Simulation summary

Formula	Space group	System	Functional	Remark	Electron work function [eV]
MoCo2Pt	-	(100) film, about 7 Å thick, with Ir for the outermost Co	r2SCAN	doubtful	5.12
Fe₃Pt₄Ni₂	#12	(1 0 0) face, 11.8 Å film	HSE06	-	4.53
HfNiGe2	P4/nmm	(100) surface, 7.6 Å film	HSE06	-	4.22
Fe2PtNi	R-3m	(10-10) surface, 4.5 Å film	HSE06	-	4.59
Hf2CrN3	Immm	(001) surface, 9.2 Å film	PBEsol	-	3.52
PdNb₂Te₆	-	point defect Mo_Nb in a sheet, 1 in 6	rev-vdW-DF2	-	4.60
MoPd₂	#166	(0001) face, 13.4 Å film	r2SCAN	-	4.18
Ta₂Ge	#140	(1 0 1) face, 4.0 Å film	r²SCAN+D3(BJ)	-	4.31